Simulation summary

According to DFT-PBEsol, a (10-10)-oriented MgSc2SnO6 surface [No. 164] (d_slab = 5.8 Å) has an E_vac − E_CBM of 4.1 eV.
At the DFT-PBEsol level, a slab model of the (11-20) surface of FrLuS2 (around 8 Å in thickness, indices relative to the ordered structure's axes) shows a valence band maximum below the vacuum level of 4.2 eV.
At the MVS level, Sr3Al2SnGe [No. 44] shows an electronic density of states near the Fermi level (within about 0.4 eV) of 0.248 states/eV per atom.
At the DFT (r2SCAN) level, PtCu5Ni [No. 1] shows a formation enthalpy of -0.1 eV atom⁻¹.
According to DFT (r2SCAN), Sr4PbS5 [No. 87] has a formation enthalpy of -2.1 eV atom⁻¹.
According to DFT (LDA), InTaOBr4 [No. 5] (remark: doubtful: it includes the strain energy of another functional's geometry) has a formation enthalpy of -1.5 eV atom⁻¹.
According to optB86b-vdW, WMo3S2Se6 [No. 6] has a calculated maximum bandgap in the neighbourhood of the Fermi energy of 0.886 eV and a calculated energy gap between occupied and unoccupied states of 0.886 eV.
According to optB88-vdW, Mg_Pt[0] (site 5 of 5) in Mg3ScPt12 [No. 123] (supercell of 32 atoms) has an electronic density of states near the Fermi level (within about 0.4 eV) of 0.688 states/eV per atom.